Simulation summary

LDA (VWN) predicts that the Nb-Rh-Ni-Al compound NbRhNi8Al2 [P4/mmm] has a density of states within about 0.4 eV of the Fermi level of 0.917 states/eV per atom.
OFR2 gives Pb substituting for Bi in In3Bi3Se8 [R-3m] (1 in 6) a density of states within about 0.4 eV of the Fermi level of 0.206 states/eV per atom.
r²SCAN+SOC gives Sr4Pd4Au4As4Bi3Sb [I4mm] a density of states within about 0.4 eV of the Fermi level of 0.412 states/eV per atom.
WC gives LaTi3O7 (lanthanum titanium oxide) [P21/m] (remark: doubtful: the average over energy may be far from the value at the Fermi level itself, and can even change the other way) a density of states within about 0.4 eV of the Fermi level of 0.290 states/eV per atom.
PBEsol gives Ca4Pd3Zn [Pmm2] a density of states within about 0.4 eV of the Fermi level of 0.464 states/eV per atom.
r²SCAN predicts that the neutral scandium vacancy in Sc-Co-Zn compound ScCoZn [P31m] (27-atom cell) has a density of states within about 0.4 eV of the Fermi level of 0.666 states/eV per atom, a spin polarisation near the Fermi level of -20.14 %, a net spin moment of the cell of 7.679 μB and a largest spin moment on one atom of 1.772 μB.
r²SCAN predicts that barium-site lanthanum in Ba-Pt-Zn compound BaPt2Zn2 [I4/mmm] (1 in 5) has a density of states within about 0.4 eV of the Fermi level of 0.375 states/eV per atom.
mBEEF predicts that Zr5C3N2 [C2/m] has a density of states within about 0.4 eV of the Fermi level of 0.224 states/eV per atom.
optB86b-vdW gives La substituting for Ca in Ca2RhAl3 [R-3m] (1 in 8) a density of states within about 0.4 eV of the Fermi level of 0.538 states/eV per atom.
PBEsol predicts that the Mg-Pd-Ga compound MgPd2Ga [Fm-3m] has a density of states within about 0.4 eV of the Fermi level of 0.397 states/eV per atom.
LAK predicts that the neutral palladium vacancy (8-fold site) in Ca-Hf-Pd compound Ca3HfPd4 [P4/mmm] (32-atom cell) (remark: doubtful) has a density of states within about 0.4 eV of the Fermi level of 0.490 states/eV per atom.
vdW-DF3-opt1 predicts that tantalum-site vanadium in Ta4AlS8 (tantalum aluminum sulfide) [F-43m] (25% V) has a density of states within about 0.4 eV of the Fermi level of 0.472 states/eV per atom.
optPBE-vdW gives Sr3YZn4 [P4/mmm] a density of states within about 0.4 eV of the Fermi level of 0.709 states/eV per atom.
v2-sregTM predicts that Au2AgSn4 [R-3m] has a density of states within about 0.4 eV of the Fermi level of 0.408 states/eV per atom.
HSE06 gives the Zr-Nb-Al compound ZrNbAl4 [F-43m] a density of states within about 0.4 eV of the Fermi level of 0.337 states/eV per atom.
HSE06 predicts that a neutral germanium-on-palladium antisite defect in Sc2Pd2Ge3 (scandium palladium germanide) [P21/m] (28-atom cell) has a density of states within about 0.4 eV of the Fermi level of 0.328 states/eV per atom.
r²SCAN predicts that the neutral molybdenum self-interstitial in TaWMo2Se8 (tantalum tungsten molybdenum selenide) [Cm] (24-atom cell) (remark: doubtful: the cells may differ in a second way, such as a distortion that only some of them made, so their differences needn't come from the stated change) has a density of states within about 0.4 eV of the Fermi level of 0.218 states/eV per atom.
HISS predicts that delta-Pd2Al3 has a density of states within about 0.4 eV of the Fermi level of 0.188 states/eV per atom.
PBEsol gives a neutral copper-on-platinum antisite defect (site 2 of 4) in Pt-Cu compound Pt7Cu4 [P-1] (33-atom cell) a density of states within about 0.4 eV of the Fermi level of 0.871 states/eV per atom.
r²SCAN+rVV10 gives tantalum-site palladium (site 2 of 2) in TaSe3 (tantalum selenide) [P21/m] (1 in 8) a density of states within about 0.4 eV of the Fermi level of 0.245 states/eV per atom.
HSE06 gives bismuth-site arsenic in Ba-Ag-Bi compound BaAgBi [P-6m2] (25% As) a density of states within about 0.4 eV of the Fermi level of 0.053 states/eV per atom.
r²SCAN+rVV10 predicts that aluminum-site lithium in fluorite-type PtAl2 (1 in 16) has a density of states within about 0.4 eV of the Fermi level of 0.376 states/eV per atom.
LDA predicts that Pt substituting for Ir in VIrAl2 [Fm-3m] (1 in 8) has a density of states within about 0.4 eV of the Fermi level of 0.617 states/eV per atom, a spin polarisation near the Fermi level of 62.77 %, a net spin moment of the cell of 20.64 μB and a largest spin moment on one atom of 2.090 μB.
PBEsol gives zinc-site aluminum (site 1 of 3) in Sr4Zn3Si (strontium zinc silicide) [Pmm2] (1 in 12) a density of states within about 0.4 eV of the Fermi level of 0.777 states/eV per atom.